Within r2SCAN on HSE06 geometries, a Ge_Y-Vac_Y pair in cubic Y2O3 (Ia-3, no. 206) (charge -1, spin 1/2, on the Y site with 6 O at a mean 2.28 Å and the Y site with 6 O at a mean 2.28 Å, about C1 symmetry, nucleus: Y with 6 O at 2.24 to 2.33 Å, 5.05 Å from the atom with the most spin) (remark: this charge is never the stable one; the isotropic part lacks core polarization) is found to have a ⁸⁹Y isotropic hyperfine coupling constant of -0.80 MHz and a ⁸⁹Y uniaxial hyperfine constant (A∥ − a_iso)/2 of -0.42 MHz.
An Y_Al-O_i pair in alpha-Al2O3 (R-3c, no. 167) (charge +1, spin 1/2, about C1 symmetry, nucleus: Y with 10 O at 2.02 to 3.05 Å, part of the defect, 2.45 Å from the atom with the most spin) was studied in PBEsol on HSE06 geometries (remark: the isotropic part lacks core polarization), where its ⁸⁹Y isotropic hyperfine coupling constant equals 3.73 MHz and its ⁸⁹Y uniaxial hyperfine constant (A∥ − a_iso)/2 equals 0.24 MHz.